HSE06 run on (0 1 0) ordered Sn₀.₅Ge₀.₅N surface (No. 46), 3.9 Å film finished: electron affinity = 3.67 eV
PBE0@PBE run on (0 1 0) TaAlLi₄O₆ surface (No. 38), 15.5 Å film finished: electron affinity = 0.89 eV
PBE run on 2H-SiC (P63mc), (10-10) surface, 21.4 Å film, hydrogen-capped finished: electron affinity = 2.46 eV
optB88-vdW run on As2Te3 (C2/m), sheet, 2 layers finished: electron affinity = 4.23 eV